We ran r2SCAN on CaMgGa2 [P4/mmm] and found that its CIELAB lightness L* is 89, its CIELAB a* is 0.00, its CIELAB b* is 19 and its CIE 1976 a,b chroma is 19.
We ran r2SCAN on La2Pd3PtP4 [P-4m2] and found that its CIELAB lightness L* is 72, its CIELAB a* is -2, its CIELAB b* is 1 and its CIE 1976 a,b chroma is 2.
We ran r2SCAN on Pt3Ga7 [Im-3m] and found that its CIELAB lightness L* is 79, its CIELAB a* is -2, its CIELAB b* is 5 and its CIE 1976 a,b chroma is 5.
We ran r2SCAN+rVV10 on Ca7Bi3N2 [Cmmm] and found that its CIELAB lightness L* is 60, its CIELAB a* is -2, its CIELAB b* is -9 and its CIE 1976 a,b chroma is 9.
We ran r2SCAN on In2Ga3Sn [C2/c] and found that its CIELAB lightness L* is 95, its CIELAB a* is 0.00, its CIELAB b* is -1 and its CIE 1976 a,b chroma is 1.
We ran r2SCAN on Pt2AuIn2 [P4/mbm] and found that its CIELAB lightness L* is 83, its CIELAB a* is -3, its CIELAB b* is 6 and its CIE 1976 a,b chroma is 7.
When AuZnGa2 [P21/m] is calculated with r2SCAN, the CIELAB lightness L* is 88, the CIELAB a* is -1, the CIELAB b* is -3 and the CIE 1976 a,b chroma is 3.
When CaSc5Ag6 [Immm] is calculated with r2SCAN, the CIELAB lightness L* is 69, the CIELAB a* is 6, the CIELAB b* is 3 and the CIE 1976 a,b chroma is 7.
We ran r2SCAN on BaAu2Ge2 [I4/mmm] and found that its CIELAB lightness L* is 79, its CIELAB a* is 2, its CIELAB b* is 3 and its CIE 1976 a,b chroma is 4.
We ran r2SCAN on Ba2TiIrO6 [Fm-3m] and found that its CIELAB lightness L* is 61, its CIELAB a* is -3, its CIELAB b* is -3 and its CIE 1976 a,b chroma is 5.
When Ca2ScRh5Ge2 [P4/mbm] is calculated with r2SCAN, the CIELAB lightness L* is 74, the CIELAB a* is 1, the CIELAB b* is 10 and the CIE 1976 a,b chroma is 10.
We ran r2SCAN on Al5Si [Cm] and found that its CIELAB lightness L* is 97, its CIELAB a* is 0.00, its CIELAB b* is 0.00 and its CIE 1976 a,b chroma is 0.00.
We ran r2SCAN on Ta3W2Ru [P4/mmm] and found that its CIELAB lightness L* is 81, its CIELAB a* is 0.00, its CIELAB b* is 3 and its CIE 1976 a,b chroma is 3.
When Ca3Pd8Au [R3m] is calculated with r2SCAN, the CIELAB lightness L* is 79, the CIELAB a* is 2, the CIELAB b* is 5 and the CIE 1976 a,b chroma is 5.
We ran r2SCAN on AgCuSe [C2/m] and found that its CIELAB lightness L* is 63, its CIELAB a* is 3, its CIELAB b* is -4 and its CIE 1976 a,b chroma is 5.
We ran r2SCAN on Y5TiAs6 [C2/m] and found that its CIELAB lightness L* is 69, its CIELAB a* is 1, its CIELAB b* is -1 and its CIE 1976 a,b chroma is 1.